Computed values

Compound & System & Method & Remark & Result \\
\hline
(101) surface of α-cristobalite SiO$_{2}$ with 4.9 Q³ silanols/nm² & band of the C-C stretch of CH bonded to two C and Ru (mixed with the bend of CH bonded to two C and Ru; the lower in wavenumber of 2 such; 2 modes per cell) at the reacting site after the step O-H* + Ru(EtCp)(dmpd) → O-Ru(EtCp)* + Hdmpd (dmpd = 2,4-dimethylpentadienyl), 1.6 nm² per periodic cell & DFT-PBEsol & such values missed their lab check in r2SCAN+rVV10; the product may have lower forms & harmonic wavenumber (intensity-weighted mean) 1342 cm-1 \\
otherwise H-covered Si(001)-2×1 & band of the bend of SiH bonded to Ge and two Si (2 modes per cell) at the reacting site after the step GeH4(g) → GeH3* + H* (at the two atoms of one dimer (bare Si and bare Ge)), 2.4 nm² cell & DFT-PBEsol & the product may have lower forms & harmonic wavenumber (intensity-weighted mean) 585 cm-1 \\
(0001) face of beta-Si$_{3}$N$_{4}$ carrying 6.0 NH$_{2}$ sites and 6.0 NH sites per nm² & gain peak (mostly the symmetric N-H stretch of weakly hydrogen-bonded NH2 bonded to Si) in the infrared difference spectrum (after less before, reacting groups only, field normal to the surface, 20 cm-1 line width) of the step N-H* + MoF6 → N-MoF5* + HF, 1.5 nm² per periodic cell & r²SCAN+rVV10 & such values missed their lab check in r2SCAN+rVV10; the product may have lower forms & harmonic wavenumber 3485 cm-1 \\